DFT results

| formula | symmetry | system | theory | calculated electronic band gap [eV] | experiment |
|---|---|---|---|---|---|
| Sn4Ga2Sr | Cm, no. 8 | - | HSE06 hybrid DFT | 0.00 | - |
| NbSbSeS | P3m1, no. 156 | - | DFT-LDA | 0.00 | - |
| baddeleyite-type TiO2 | P21/c, no. 14 | - | HSE06 hybrid DFT | 3.84 | TiO2 (phase not stated): band gap 3.05 eV (above 800 K) |
| Lu2B2N | R-3m, no. 166 | NM calculation | r2SCAN meta-GGA | 0.00 | - |
| Na11Si6As5Te22 | C2, no. 5 | - | HSE06 hybrid DFT | 1.71 | - |
| CuHgSeCl | Pbam | - | HSE06 hybrid DFT | 1.82 | - |
| TlAgTe | Pnma | - | HSE06 hybrid DFT | 1.08 | - |
| AuCsTe | P-6m2, no. 187 | - | HSE06 hybrid DFT | 0.00 | - |